DFT results

[BEEF-vdW] MnB2TiO6 (space group No. 148), neutral hydrogen interstitial, 40-atom supercell, elemental reference states (remark: doubtful: it includes the strain energy of another functional's geometry): formation energy E_f = 1.63 eV
[HSE06] BiLaRb2S4 (space group No. 10), neutral sulfur vacancy (next to 1 Bi and 2 La), 32-atom supercell, elemental reference states: formation energy E_f = 3.32 eV
[r²SCAN+D3(BJ)] Al3Hf12Mg (space group No. 123), neutral antisite aluminum on the hafnium sublattice (site 2 of 5), 32-atom supercell, elemental reference states: formation energy E_f = -0.40 eV
[PBEsol] CdZnO2 (space group Cmmm), neutral F interstitial, 32-atom cell, from the pure elements: formation energy E_f = -1.31 eV
[HSE06] ZnPd6Ta (space group No. 123), neutral zinc vacancy, 32-atom supercell, elemental reference states (remark: doubtful: it includes the strain energy of another functional's geometry): formation energy E_f = 3.03 eV
[PBEsol] KAsS3 (space group No. 4), neutral antisite sulfur on the arsenic sublattice, 30-atom supercell, elemental reference states: formation energy E_f = 1.11 eV
[r2SCAN] ZnRh2Hf (space group No. 123), neutral antisite zinc on the rhodium sublattice, 32-atom supercell, elemental reference states: formation energy E_f = 2.87 eV
[r²SCAN+SOC] Y8Ge5Te (space group No. 82), neutral native tellurium interstitial, 28-atom supercell, elemental reference states (remark: doubtful: it includes the strain energy of another functional's geometry): formation energy E_f = 0.73 eV
[r2SCAN] NiMnCl6 (space group No. 162), neutral hydrogen interstitial, 24-atom supercell, elemental reference states (remark: doubtful: it includes the strain energy of another functional's geometry): formation energy E_f = -0.36 eV
[HSE06] Sn6Ge3Si (space group No. 8), neutral tin vacancy (site 3 of 6), 30-atom supercell, elemental reference states (remark: doubtful: it includes the strain energy of another functional's geometry): formation energy E_f = 1.80 eV
[rev-vdW-DF2] Y2HfP3 (space group I4/mmm), neutral Hf vacancy, 30-atom cell, from the pure elements (remark: doubtful: it includes the strain energy of another functional's geometry): formation energy E_f = 3.66 eV
[HSE06] Mo5W6Nb (space group No. 71), neutral molybdenum vacancy (site 1 of 3), 24-atom supercell, elemental reference states (remark: doubtful: it includes the strain energy of another functional's geometry): formation energy E_f = 4.69 eV
[LDA] Y5TeSe5 (space group P-1), neutral Kr interstitial, 33-atom cell, from the pure elements (remark: doubtful: it includes the strain energy of another functional's geometry): formation energy E_f = 1.55 eV
[PBEsol] Ge3Sb2Se3Te3 (space group No. 1), neutral germanium vacancy (site 2 of 3), 33-atom supercell, elemental reference states (remark: doubtful: it includes the strain energy of another functional's geometry): formation energy E_f = 1.37 eV
[vdW-DF-cx] In4CdMgO8 (space group No. 12), neutral indium vacancy (4-fold site), 28-atom supercell, elemental reference states (remark: doubtful: it includes the strain energy of another functional's geometry): formation energy E_f = 7.96 eV
[r2SCAN] K2SnTeO6 (space group R3), neutral K interstitial, 40-atom cell, from the pure elements: formation energy E_f = 0.06 eV